DFT results

Formula; Theory; Result
substitutional S on Ge site 19 (7 Ti and 1 Si neighbors) in the amorphous Ti0.50(Si,Ge)0.50 contact film on Si0.5Ge0.5 (wide sample 4); PET-MAD (a learned potential, unrelaxed); segregation energy E_seg from the bulk -2.33 eV
substitutional In at Ge site 17, coordinated by 5 Ti, 1 Ge and 3 Si, on the film side of the a-Ti0.50(Si,Ge)0.50/Si0.5Ge0.5 interface (wide sample 3); r2SCAN (VASP, unrelaxed); "segregation energy E_seg from the bulk 0.243 eV; change in electron barrier height (ΔΦB,n) -0.0032 eV"
atom of phosphorus inserted among 2 Ti, 3 Ge and 2 Si neighbours in a void of the amorphous Ti0.50(Si,Ge)0.50 contact film on Si0.5Ge0.5 (sample no. 21, site no. 3); PET-MAD (a learned potential, unrelaxed); segregation energy E_seg from the bulk 2.31 eV
As for Si in plane 4 (site 1, with 1 Ge and 3 Si as neighbours) at a contact of amorphous Ti0.50(Si,Ge)0.50 on Si0.5Ge0.5, sample 2; HSE06 + SOC; "segregation energy E_seg from the bulk -0.401 eV; change in electron barrier height (ΔΦB,n) -0.517 eV"
As-doped a-Ti0.50Si0.50/Si contact sample 10 (dopant on Si site 2, layer 1, coordination: 2 Ti + 2 Si); PET-MAD (a learned potential, unrelaxed); segregation energy E_seg from the bulk -0.453 eV
Si-site Sb impurity in the amorphous overlayer of Ti0.50(Si,Ge)0.50/Si0.5Ge0.5 contact sample #12 (site #6, neighbors Ti ×4, Ge ×1, Si ×1); r2SCAN (VASP, relaxed, force limit: 0.01); "segregation energy E_seg from the bulk -0.798 eV; change in electron barrier height (ΔΦB,n) 0.0199 eV; volume increase due to the dopant 10.3 Å3"
Se-on-Si substitution with 2 Ti and 3 Si neighbours in the film of the a-Ti0.33Si0.67-on-Si contact (site 1, sample 2); r2SCAN (VASP, relaxed); "segregation energy E_seg from the bulk -1.96 eV; change in electron barrier height (ΔΦB,n) 0.0271 eV; volume increase due to the dopant -3.07 Å3"
In substituting for Si in plane 2 (site 1, 4 Si neighbors) at the a-Ti0.33Si0.67/Si interface, sample 2; r2SCAN (VASP, relaxed, spin orbit: False); "segregation energy E_seg from the bulk -0.516 eV; change in electron barrier height (ΔΦB,n) 0.0903 eV; volume increase due to the dopant 9.03 Å3"
Sb substituting for Si in plane 3 (site 1, 4 Si neighbors) at the a-Ti0.50Si0.50/Si interface, sample 17; HSE06 + SOC; "segregation energy E_seg from the bulk -0.453 eV; change in electron barrier height (ΔΦB,n) -0.428 eV"
Sn-on-Si substitution with 7 Ti and 3 Si neighbours in the film of the a-Ti0.50Si0.50-on-Si contact (site 4, sample 3); HSE06 + SOC; "segregation energy E_seg from the bulk 1.15 eV; change in electron barrier height (ΔΦB,n) 0.0194 eV"
Ga substituting for Si in plane 3 (site 1, 4 Si neighbors) at the a-Ti0.50Si0.50/Si interface, sample 2; r2SCAN (VASP, relaxed, k points: 4); "segregation energy E_seg from the bulk -1.04 eV; change in electron barrier height (ΔΦB,n) 0.263 eV; volume increase due to the dopant 0.143 Å3"
B_Si defect with 1 Ti and 4 Si in its coordination shell at site 5 in plane 1 of the Si/a-Ti0.50Si0.50 junction (wide sample 6); HSE06 + SOC; "segregation energy E_seg from the bulk -0.85 eV; change in electron barrier height (ΔΦB,n) 0.107 eV"
Al-doped a-Hf0.50Si0.50/Si contact sample 2 (dopant on Si site 1, layer 2, coordination: 1 Hf + 4 Si); r2SCAN (VASP, relaxed, spin orbit: False); "segregation energy E_seg from the bulk -1.17 eV; change in electron barrier height (ΔΦB,n) -0.0494 eV; volume increase due to the dopant 1.04 Å3"
C for Si in the film (site 11, with 7 Ti and 2 Si as neighbours) at a contact of amorphous Ti0.50Si0.50 on Si, sample 7; r2SCAN (VASP, relaxed); "segregation energy E_seg from the bulk -0.526 eV; change in electron barrier height (ΔΦB,n) 0.0481 eV; volume increase due to the dopant -1.11 Å3"
a-Ti0.50(Si,Ge)0.50/Si0.5Ge0.5 junction with Si replaced by Ga at site 11 of the amorphous layer (neighbors: 7 Ti + 2 Si, sample 7); r2SCAN (VASP, relaxed); "segregation energy E_seg from the bulk -0.143 eV; change in electron barrier height (ΔΦB,n) 0.0312 eV; volume increase due to the dopant 1.99 Å3"
Se for Si in the film (site 4, with 4 Ti and 2 Ge as neighbours) at a contact of amorphous Ti0.50(Si,Ge)0.50 on Si0.5Ge0.5, sample 14; PET-MAD (a learned potential, unrelaxed); segregation energy E_seg from the bulk -1.76 eV
Si-site B impurity in the amorphous overlayer of Ti0.33(Si,Ge)0.67/Si0.5Ge0.5 contact sample #3 (site #10, neighbors Ti ×5, Ge ×2, Si ×2); HSE06 + SOC; "segregation energy E_seg from the bulk -0.566 eV; change in electron barrier height (ΔΦB,n) -0.0146 eV"
P for Si in plane 4 (site 1, with 4 Si as neighbours) at a contact of amorphous Ti0.50Si0.50 on Si, sample 3; HSE06 + SOC; "segregation energy E_seg from the bulk -0.176 eV; change in electron barrier height (ΔΦB,n) -0.403 eV"
substitutional C on Ge site 24 (7 Ti neighbors) in the amorphous Ti0.50(Si,Ge)0.50 contact layer on Si0.5Ge0.5 (wide sample 6); r2SCAN (our DFT code, on VASP's structure); "segregation energy E_seg from the bulk -0.596 eV; change in electron barrier height (ΔΦB,n) -0.0464 eV"
aluminum dopant occupying germanium site 6, surrounded by 3 Ti, 1 Ge and 2 Si, in the film of an a-Ti0.33(Si,Ge)0.67-on-Si0.5Ge0.5 contact (sample 3); r2SCAN (VASP, relaxed); "segregation energy E_seg from the bulk -0.687 eV; change in electron barrier height (ΔΦB,n) 0.0602 eV; volume increase due to the dopant -1.38 Å3"
Sn substituting for Si in plane 3 (site 3, 4 Si neighbors) at the a-Co0.50Si0.50/Si interface, sample 2; r2SCAN (VASP, relaxed); "segregation energy E_seg from the bulk -0.075 eV; change in electron barrier height (ΔΦB,n) -0.0168 eV; volume increase due to the dopant 7.16 Å3"